Sn3Pb5 (space group P-43m)
functional: PBEsol+D3(BJ)
DOS near EF (about ±0.4 eV): 0.237 states/eV per atom